aqueous reaction C6H15FSi4 (SMILES F[Si]12C[SiH]3C[SiH](C[SiH](C3)C1)C2) + H2O → C6H17FOSi4 (SMILES C[SiH]1C[SiH]2C[SiH](C1)C[Si](O)(F)C2), in pure water, 1 M undissociated molecules, continuum solvation only
functional: ωB97M-V/C-PCM//B3LYP-D4
remark: checked against only a few measurements
Gibbs free energy of reaction at 25 °C: -60.0 kJ/mol

tungsten (Im3̄m, no. 229), N atoms randomly occupying interstitial sites, N_defects/N_sites = 3.0/100
functional: PBEsol
atomic RMSD from ideal lattice sites: 0.10 Å
largest principal strain against the perfect crystal at equal volume (in any cell, uncertain by up to 2 points): 1.2 %
average number of tungsten atoms coordinating an interstitial: 6

amorphous In-Ga mixed oxide with a molar In-to-Ga ratio of 1:2, O atom (neighbours Ga at 2.02 Å (which has 5 O), In at 2.07 Å (5 O), In at 2.11 Å (5 O), Ga at 2.20 Å (5 O); 2.73 Å from the defect) at an O vacancy (charge 0; the missing O was bonded to 2 In and 2 Ga; nearest metals Ga at 1.5 Å, In at 1.9 Å, In at 2.3 Å, Ga at 2.5 Å and Ga at 3.4 Å)
functional: r²SCAN
remark: such values missed their lab check; a learned potential made the glass
¹⁷O quadrupole coupling C_Q (eQV_zz/h): 2.71 MHz
η (EFG): 0.49

H₂ adsorbed on the Mo(321) surface precovered with 13.5 × 10^14 H atoms/cm², surface cell area 1.11 nm²
functional: optB88-vdW//rev-vdW-DF2
remark: the same calculation in rev-vdW-DF2 missed its lab check on clean surfaces; it may split as it lands
shift in adsorption energy vs. the clean surface (positive if weaker): 0.28 eV

low-density amorphous InGaZnO₄ (5.53 g/cm³), O atom (bonded to 2 In and 1 Zn; 3.43 Å from the defect) at an O vacancy holding one H (charge +1; as H on metal; the missing O was bonded to 3 In and 1 Ga; nearest metals Ga at 1.9 Å, In at 2.3 Å, In at 2.4 Å, In at 2.5 Å and In at 3.0 Å)
functional: r²SCAN
remark: such values missed their lab check; a learned potential made the glass
¹⁷O quadrupole coupling C_Q (eQV_zz/h): 4.45 MHz
η (EFG): 0.71

β-silicon nitride (P6₃/m, no. 176), Rhᵢ, M_tot = 0 μ_B at q = -1, M_tot = 1 μ_B at q = -2
functional: HISS + one-dimensional multiphonon theory with HSE06 coupling
remark: one charge is never the lowest (negative U); such values missed their lab check badly, and real capture can be far faster
direct MPE electron capture cross section at 300 K (initial charge -1): 2.4e-20 cm²

aluminum nitride (P6₃mc, no. 186), ordered alloy with scandium at a site fraction x = 1/8 on the aluminum sublattice, wurtzite, charge-neutral Al₇ScN₈ supercell, space group P3m1, (101̄0)[1̄21̄0] shear, other stress components relaxed
functional: PBEsol
remark: not checked against measurements; earlier instabilities weren't tested
ideal shear strength (first maximum of the true stress): 11.7 GPa
engineering shear strain γ_m corresponding to the stress maximum: 19.6 %
solute-induced relative change in the ideal shear strength (ISS) of the host: -30.2 %

the reaction SiCl3I* → SiCl2I* + Cl* on Si-terminated NbSi2(10-12)
functional: rev-vdW-DF2
remark: this method missed its lab check; further bonds break past the saddle
reaction barrier measured from the adsorbed reactant: 0.50 eV
apparent activation energy relative to the gas-phase reactant: -0.07 eV